compound  symmetry  case  theory  remark  result
Zr at the Σ7 (321)[-111] symmetric tilt grain boundary in fcc Rh  -  substituting on the most open Rh site, one solute atom per 0.81 nm²  r²SCAN  this method missed its lab check  segregation energy from a substitutional site in bulk Rh (negative if bound) -0.40 eV
gaseous Mn(OAc)  -  name: (acetato)manganese  G0W0@ωB97X-D3(BJ)//ωB97X-D3(BJ)  not checked against measurements  binding energy of occupied level 7 (counted from the highest, with levels of like energy grouped) 13.2 eV; binding energy of occupied level 8 (counted from the highest, with levels of like energy grouped) 13.4 eV; binding energy of occupied level 9 (counted from the highest, with levels of like energy grouped) 13.7 eV; binding energy of occupied level 10 (counted from the highest, with levels of like energy grouped) 13.9 eV; binding energy of occupied level 11 (counted from the highest, with levels of like energy grouped) 14.3 eV; binding energy of occupied level 12 (counted from the highest, with levels of like energy grouped) 14.6 eV
reaction Ru(cymene)(chd)* → Ru(cyclo[C(C(CH3)2)CHCHC(CH3)CHCH])(chd)* + H* on Ru(0001) precovered with 7.5 O per nm²  -  1.59 nm² cell, chd: 1,3-cyclohexadiene, cymene: p-cymene  harmonic transition-state theory on RPBE//rev-vdW-DF2  any barrier to entering the layer is left out; may be too fast, as any rise to the separated fragments isn't counted  log10 of the reaction probability per collision from the gas (300 °C, if the layer doesn't block it) -16.8
interstitial Sr in organosilicate glass (SiCOH) where methyl groups number one-third of the Si atoms  -  charge +1, Fermi level at mid-gap, mean over cells' lowest sites  HSE06 on r²SCAN geometries  not checked against measurements; the glass is a bond-switching model  solution energy (against a free Sr atom) -2.15 eV
θ-aluminum oxide  C2/m, No. 12  Mg–N complex (Mg_Al–N_O), in its lowest form at each charge  HSE06  not checked against measurements  relaxation volume (charge 0) 8.3 Å³; slope of the formation energy with tensile biaxial strain in the (001) plane (charge 0) -339 meV/%; slope of the formation energy with tensile strain under uniaxial stress along [100] (charge 0) -157 meV/%
wurtzite gallium nitride  P63mc, No. 186  F–Mn complex (F_N–Mn_Ga), charge +2, spin 2, about Cs symmetry, nucleus: Mn with 3 N at 1.90 to 1.92 Å and 1 F at 2.29 Å, part of the defect and with the most spin  DD-PBE0 on HSE06 geometries  transition-metal guests' couplings missed their lab check; the orbital term is left out, and may be large  isotropic ⁵⁵Mn hyperfine coupling a 2.84 MHz; axial ⁵⁵Mn hyperfine coupling b (A∥ = a + 2b) 21.2 MHz
reactant complex of the gas-phase abstraction Si(CH3)3(N(CH3)2) + Cl → Si(CH2)(CH3)2(N(CH3)2) + HCl  -  doublet  PW6B95-D3(BJ)//ωB97X-D3(BJ)  not checked against measurements  enthalpy at 298 K relative to the separated reactants -106.3 kJ/mol
molybdenum disilicide  I4/mmm, No. 139  vacancy-mediated migration of Re, on Mo's site, paired with a vacancy of Mo  PBEsol on r²SCAN geometries  the same calculation in r2SCAN missed its lab check; may not be converged with the cell's size; a structure wasn't relaxed in its final electronic state; an upper bound  activation energy of diffusion at a fixed vacancy concentration 6.26 eV